formula, space group, system, theory, remark, result, lab value
alpha-cristobalite germanium(IV) oxide, -, -, PBEsol, -, density ρ 3.898 g cm⁻³; avg. NN distance rNN 1.753 Å; lattice parameter a 4.981 Å; c-axis lattice parameter 7.185 Å; average distance from Ge to its 4 nearest neighbors 1.754 Å, "a = 4.99, c = 7.06 Å (α-cristobalite type); GeO2 (phase not stated): density = 4.228 g/cm³ (given as specific gravity)"
ordered Ge0.75Si0.25, P6_3mc, "(10-10) face, H-passivated thin film, t = 13.6 Å", PBE+D3(BJ), -, computed energy band gap 0.66 eV, -
GeScSbSe4, R3m, "two-dimensional (2D) nanosheet, layer number N = 1", vdW-DF-cx, -, cleavage energy Ecl 0.35 J/m², -
carborundum (SiC), Pmm2, "hydrogen atom occupying a carbon lattice site (next to 4 C), biaxial ε∥ = +2.4% on (010), doping level 1/16", TPSS, doubtful: it includes the strain energy of another functional's geometry, substitutional energy 1.94 eV, -
fluorite-type PtIn2, -, "magnesium atom occupying an indium lattice site, 25% Mg substitution", WC, -, DOS within ~0.4 eV of EF 0.402 states/eV per atom, -
ferroelectric sodium nitrite, -, "(110) face, thickness t = 15.2 Å", r2SCAN, -, electron affinity (EA) 3.23 eV, -
SnGeO4, Cmmm, "(100) surface, 6.5 Å film", PBE, -, avg. NN distance rNN 1.911 Å; separation of the film's two opposite outermost atomic planes 6.365 Å; shortest interatomic distance d_min 1.795 Å, -
Nb5SbO6, I4/mmm, -, PBEsol, -, density ρ 7.266 g cm⁻³; avg. NN distance rNN 2.080 Å; lattice parameter a 6.174 Å; c-axis lattice parameter 8.183 Å; average distance from Nb to its 4 nearest neighbors 2.095 Å; average distance from Sb to its 4 nearest neighbors 2.360 Å, -